Computed values

Within PBE, a neutral Cd vacancy in MgCd2O3 (P-3m1) (24-atom cell) is found to have a mean radial displacement of the defect's first coordination shell (positive outward) of 0.124 Å and a largest host-atom relaxation distance of 0.136 Å. Within PBE+D3(BJ), a neutral Pt vacancy in Sn2PtS6 (P-3m1) (36-atom cell) is found to have a mean radial displacement of the defect's first coordination shell (positive outward) of -0.152 Å and a largest host-atom relaxation distance of 0.821 Å. A neutral zinc vacancy defect (VZn) (site 1 of 3) in Zn5CdO6 (R3, No. 146) (24-atom supercell) was studied in PBEsol, where its mean radial displacement of the defect's first coordination shell (positive outward) equals 0.247 Å and its largest host-atom relaxation distance equals 0.506 Å. Within PBEsol, a neutral sulfur vacancy defect (VS) in ordered CdS0.5Se0.5 (P3m1, No. 156) (36-atom supercell) is found to have a mean radial displacement of the defect's first coordination shell (positive outward) of -0.232 Å and a largest host-atom relaxation distance of 0.733 Å. Within PBE, a neutral N vacancy (site 1 of 4) in α-Si3N4 (P31c) (28-atom cell) is found to have a mean radial displacement of the defect's first coordination shell (positive outward) of -0.047 Å and a largest host-atom relaxation distance of 0.194 Å. Within PBE+D3(BJ), neutral antisite titanium on the tin sublattice (TiSn) in SnTiTe4 (P2/m, No. 10) (24-atom supercell) is found to have a mean radial displacement of the defect's first coordination shell (positive outward) of -0.197 Å and a largest host-atom relaxation distance of 0.243 Å. A neutral aluminum vacancy defect (VAl) in Al2CoRh (P4/mmm, No. 123) (32-atom supercell) was studied in PBE, where its mean radial displacement of the defect's first coordination shell (positive outward) equals -0.017 Å and its largest host-atom relaxation distance equals 0.074 Å. Within PBEsol, a neutral W-on-Mo antisite in WMoSi4 (Cmme) (36-atom cell) is found to have a mean radial displacement of the defect's first coordination shell (positive outward) of 0.003 Å and a largest host-atom relaxation distance of 0.004 Å. Within r2SCAN+D3(BJ), a neutral Mo vacancy (site 2 of 2) in TiMo2TaS8 (Pmm2) (24-atom cell) is found to have a mean radial displacement of the defect's first coordination shell (positive outward) of 0.077 Å and a largest host-atom relaxation distance of 0.136 Å. A neutral N vacancy (site 1 of 2) in ZrTiN2O (Cc) (30-atom cell) was studied in PBE, where its mean radial displacement of the defect's first coordination shell (positive outward) equals 0.123 Å and its largest host-atom relaxation distance equals 0.288 Å. Within PBE, a neutral gallium vacancy defect (VGa) in wurtzite GaP (36-atom supercell) is found to have a mean radial displacement of the defect's first coordination shell (positive outward) of -0.102 Å and a largest host-atom relaxation distance of 0.129 Å. Within PBEsol, neutral antisite iridium on the aluminum sublattice (IrAl) (next to 4 Ag and 8 Al) in Al9CuAgIr (P4mm, No. 99) (24-atom supercell) is found to have a mean radial displacement of the defect's first coordination shell (positive outward) of -0.065 Å and a largest host-atom relaxation distance of 0.194 Å. Within LDA, a neutral Te vacancy in MgTe (F-43m) (32-atom cell) is found to have a mean radial displacement of the defect's first coordination shell (positive outward) of -0.408 Å and a largest host-atom relaxation distance of 0.408 Å. Within PBE, a neutral N vacancy (next to 2 Sc and 4 Ti) in ScTiN2 (Pmmn) (32-atom cell) is found to have a mean radial displacement of the defect's first coordination shell (positive outward) of 0.101 Å and a largest host-atom relaxation distance of 0.145 Å. A neutral Ga-on-Sc antisite in ScGaAlN3 (P3m1) (24-atom cell) was studied in PBE, where its mean radial displacement of the defect's first coordination shell (positive outward) equals -0.029 Å and its largest host-atom relaxation distance equals 0.048 Å. Within PBEsol, a neutral Sc vacancy in ScInAl2N4 (P2/m) (32-atom cell) is found to have a mean radial displacement of the defect's first coordination shell (positive outward) of 0.124 Å and a largest host-atom relaxation distance of 0.130 Å.